First-principles data

Mo (Im-3m), freestanding 1.1 nm (100) film, at 300 K, for charge transport in the [011] direction in a slab of 7 atomic planes by RPBE on rescaled r²SCAN geometries (remark: not checked against measurements; functionals differ widely on its moments) → conductance per unit width in the ballistic limit 14.8 G₀/nm, area-normalized ballistic conductance 1.04 ×10¹⁵ S/m², (G_bal/A)/(G_bal/A)_bulk 0.887, conductivity normalised by its bulk value at the same constant τ 0.442
MoSi2 (I4/mmm), freestanding 1.13 nm (110) film, 5-atomic-layer slab, ordered H adsorption on the top side at a coverage of 5.6 × 10¹⁴ atoms/cm², conduction along [1-10] at 300 K by RPBE on rescaled r²SCAN geometries (remark: not checked against measurements) → ballistic conductance per width G/W at -0.2 eV relative to the Fermi level 6.30 G₀/nm, ballistic conductance per width G/W at -0.1 eV relative to the Fermi level 5.01 G₀/nm, ballistic conductance per width G/W at +0.1 eV relative to the Fermi level 5.68 G₀/nm, ballistic conductance per width G/W at +0.2 eV relative to the Fermi level 6.32 G₀/nm
RuAl (Pm-3m), freestanding 2.95 nm (110) film, 14-atomic-layer slab, ordered F adsorption on the top side at a coverage of 7.9 × 10¹⁴ atoms/cm², conduction along [001] at 300 K by PBEsol on rescaled r²SCAN geometries (remark: not checked against measurements; functionals differ widely on its moments) → conductance per unit width in the ballistic limit 44.6 G₀/nm, area-normalized ballistic conductance 1.17 ×10¹⁵ S/m², (G_bal/A)/(G_bal/A)_bulk 0.915, conductivity normalised by its bulk value at the same constant τ 0.767, ballistic conductance relative to the clean film along the same crystal direction 0.976
MoP (P-6m2), freestanding 0.84 nm (10-10) film, thickness: 6 atomic layers, non-equivalent faces, top termination: P, top-side adsorbate: N (ordered, 9.7 atoms/nm²), T = 300 K, J ∥ [1-210] by RPBE on rescaled r²SCAN geometries (remark: not checked against measurements) → ballistic conductance per width G/W at -0.2 eV relative to the Fermi level 6.43 G₀/nm, ballistic conductance per width G/W at -0.1 eV relative to the Fermi level 5.77 G₀/nm, ballistic conductance per width G/W at +0.1 eV relative to the Fermi level 5.60 G₀/nm, ballistic conductance per width G/W at +0.2 eV relative to the Fermi level 5.50 G₀/nm